Task: estimate the RPBE//r2SCAN+rVV10 result for the reaction O-SnCl3* + NH3 → O-SnCl2(NH2)* + HCl (co-reactant's ligand exchange; following O-H* + SnCl4 → O-SnCl3* + HCl; the grafted Sn is bonded to one O of the surface) on hydroxylated α-cristobalite SiO2(101) (single silanols, 4.9 OH/nm²) (1.63 nm² cell) (remark: not checked against measurements).
Answer: energy change on reactant adsorption (adsorbed minus separated) -0.97 eV, final-state energy with the by-product desorbed, referenced to the isolated reactants 0.33 eV, ΔE_rxn (separated reactants → separated products, best site found) 0.32 eV, reaction energy from isolated reactants to adsorbed products (before desorption) 0.21 eV and E_des of the gas-phase product 0.13 eV